Q: What does HSE06 + Boltzmann transport with a constant mean free path give for Nb7B4C4 (Immm) (r²SCAN geometry, a < b < c setting) (remark: not checked against measurements)?
A: The [ρ(B) − ρ(0)]/ρ(0) (orbital, B ⊥ J, mean of three axes, Bλ = 100 T nm) is 3.8 %, the [ρ(B) − ρ(0)]/ρ(0) (orbital, B ⊥ J, mean of three axes, Bλ = 1000 T nm) is 92 %, the orbital Δρ/ρ (B ∥ I, three-axis average, Bℓ = 100 T nm) is 2.0 % and the orbital Δρ/ρ (B ∥ I, three-axis average, Bℓ = 1000 T nm) is 25 %.

Q: What does PBEsol + Boltzmann transport with a constant mean free path give for La3Rh4Ge4 (Immm) (r²SCAN geometry, a < b < c setting) (remark: not checked against measurements)?
A: The [ρ(B) − ρ(0)]/ρ(0) (orbital, B ⊥ J, mean of three axes, Bλ = 100 T nm) is 2.2 %, the [ρ(B) − ρ(0)]/ρ(0) (orbital, B ⊥ J, mean of three axes, Bλ = 1000 T nm) is 60 %, the orbital Δρ/ρ (B ∥ I, three-axis average, Bℓ = 100 T nm) is 0.55 % and the orbital Δρ/ρ (B ∥ I, three-axis average, Bℓ = 1000 T nm) is 11 %.